Simulation summary

Task: estimate the PET-OMat-S (machine-learned potential) result for AuGaZr in F-43m.
Answer: lowest zone-centre optic mode frequency (negative when imaginary) 160.2 cm^-1

Task: estimate the PBEsol result for MoTa3W4 in P4/mmm.
Answer: lowest zone-centre optic mode frequency (negative when imaginary) 60.75 cm^-1

Q: What does PBEsol give for Sc2CoAs in Amm2?
A: The lowest zone-centre optic mode frequency (negative when imaginary) is 111.7 cm^-1.

Task: estimate the PBEsol result for Ba2SnZn in Fm-3m.
Answer: lowest zone-centre optic mode frequency (negative when imaginary) 59.01 cm^-1

Q: What does PBEsol give for Ag2InSr2 in C2/c?
A: The lowest zone-centre optic mode frequency (negative when imaginary) is 60.74 cm^-1.

Q: What does r²SCAN give for BaMgO2 in Pnma?
A: The lowest zone-centre optic mode frequency (negative when imaginary) is 30.24 cm^-1.

Task: estimate the PET-OMat-S (machine-learned potential) result for BaFeP in P4/nmm.
Answer: lowest zone-centre optic mode frequency (negative when imaginary) 62.46 cm^-1

Task: estimate the MACE-MPA-0 (machine-learned potential) result for Al5Pt4Rh in P4/m (remark: doubtful: it relaxed to a cell whose proportions differ from the given one's by over 8%).
Answer: lowest zone-centre optic mode frequency (negative when imaginary) 51.43 cm^-1

Q: What does PBEsol give for NiRh3 in I4/mmm?
A: The lowest zone-centre optic mode frequency (negative when imaginary) is 185.6 cm^-1.

Q: What does PET-MAD-S 1.6 (machine-learned potential) give for HgP2 in P43212?
A: The lowest zone-centre optic mode frequency (negative when imaginary) is 28.13 cm^-1.

Q: What does PBEsol give for AlNbO4 in I41md?
A: The lowest zone-centre optic mode frequency (negative when imaginary) is 64.97 cm^-1.

Q: What does PBEsol give for Br4I2K2Te in C2/m?
A: The lowest zone-centre optic mode frequency (negative when imaginary) is 24.61 cm^-1.

Q: What does PET-OMat-S (machine-learned potential) give for Ni2Sc2Si in Immm?
A: The lowest zone-centre optic mode frequency (negative when imaginary) is 132.2 cm^-1.

Q: What does PBEsol give for In2Rh2Sn in P4/mbm?
A: The lowest zone-centre optic mode frequency (negative when imaginary) is 70.74 cm^-1.

Task: estimate the MACE-MPA-0 (machine-learned potential) result for IO6PtRb in P312.
Answer: lowest zone-centre optic mode frequency (negative when imaginary) 59.73 cm^-1

Task: estimate the MACE-MPA-0 (machine-learned potential) result for Au6CaLa5 in Immm.
Answer: lowest zone-centre optic mode frequency (negative when imaginary) 26.12 cm^-1

Task: estimate the MEAM (force field) result for CoCu3 in C2/m.
Answer: lowest zone-centre optic mode frequency (negative when imaginary) 121.7 cm^-1

Q: What does PBEsol give for MgAg2TeSe4 in Imma?
A: The lowest zone-centre optic mode frequency (negative when imaginary) is 33.83 cm^-1.

Task: estimate the PBEsol result for Ba3Ge4Pd2 in C2/m.
Answer: lowest zone-centre optic mode frequency (negative when imaginary) 57.41 cm^-1

Q: What does PET-OMat-S (machine-learned potential) give for Ti5Co3Al2 in P4/mmm?
A: The lowest zone-centre optic mode frequency (negative when imaginary) is 62.68 cm^-1.

Task: estimate the SevenNet-l3i5 (machine-learned potential) result for AgTiZr in P4/nmm.
Answer: lowest zone-centre optic mode frequency (negative when imaginary) 74.28 cm^-1

Task: estimate the PET-OMat-S (machine-learned potential) result for BiSbSn2Te5 in Cm.
Answer: lowest zone-centre optic mode frequency (negative when imaginary) 11.38 cm^-1

Q: What does PBEsol give for Cu2HfSe4Tl2 in C2/m?
A: The lowest zone-centre optic mode frequency (negative when imaginary) is 33.75 cm^-1.

Task: estimate the Stillinger-Weber (force field) result for ordered Hg0.5Zn0.5S in Pna21.
Answer: lowest zone-centre optic mode frequency (negative when imaginary) 56.85 cm^-1

Q: What does MACE-MPA-0 (machine-learned potential) give for Au4InSb2Sn in I4/mmm?
A: The lowest zone-centre optic mode frequency (negative when imaginary) is 26.03 cm^-1.

Task: estimate the PBEsol result for ordered HgS0.4Te0.6 in I-4m2.
Answer: lowest zone-centre optic mode frequency (negative when imaginary) 12.99 cm^-1

Task: estimate the PBEsol result for BaIn4Sb2 in C2/m.
Answer: lowest zone-centre optic mode frequency (negative when imaginary) 31.13 cm^-1

Q: What does PET-OMAD-S (machine-learned potential) give for RbAu2PSe4 in I222?
A: The lowest zone-centre optic mode frequency (negative when imaginary) is 12.87 cm^-1.

Q: What does MACE-MPA-0 (machine-learned potential) give for Au3GaSn in P21/m?
A: The lowest zone-centre optic mode frequency (negative when imaginary) is 26.07 cm^-1.

Q: What does PET-OMat-S (machine-learned potential) give for Nb2VSi2 in P4/mbm?
A: The lowest zone-centre optic mode frequency (negative when imaginary) is 107.1 cm^-1.

Q: What does PET-MAD-S 1.6+D3(BJ) (machine-learned potential) give for BBiS4Sr in C2/m?
A: The lowest zone-centre optic mode frequency (negative when imaginary) is -31.53 cm^-1.

Q: What does MACE-MPA-0 (machine-learned potential) give for In4GaP4As in Imm2?
A: The lowest zone-centre optic mode frequency (negative when imaginary) is 50.59 cm^-1.